Simulation summary

[r2SCAN on r2SCAN+rVV10 geometries] a free-standing (010) film of 6 cation layers cut from polar orthorhombic (Pca21) Hf0.5Zr0.5O2, polar axis c, Hf and Zr in alternate planes, 2×1 cell, bare, doped with 2 Y for Hf and 1 O vacancy per 53 Å² cell, dopants in the second cation layer (remark: not checked against measurements; includes a move of the O vacancy to the surface): solution energy with chemical potentials set by bixbyite-type Y2O3 and m-HfO2 = -0.030 eV per Y, Δ(E_vac,near − E_vac,far) on doping (faces near to and far from the dopants) = -0.90 eV